Simulation summary

Compound  Symmetry  System  Functional  Remark  Change in the rigid work of separation per Ni atom (from the pure crystal's) [eV]  Peak traction (in rigid separation, estimated at r2SCAN's peak opening) [GPa]  Relative change in the peak traction (from the pure crystal's, estimated at r2SCAN's peak opening) [%]
aluminium nitride  P6_3mc  cleavage fracture along a (10-10) sheet of Ni_i defects, wurtzite phase, Ni areal density 1.62 nm⁻², i.e. 1 per 4 in-plane primitive cells, no net charge, cleavage between atomic layers separated by 1.79 Å, mixed Al/N termination on each side  PBEsol on rescaled r2SCAN geometries  not checked against measurements; may be of another magnetic state  -1.36  37.1  -11.8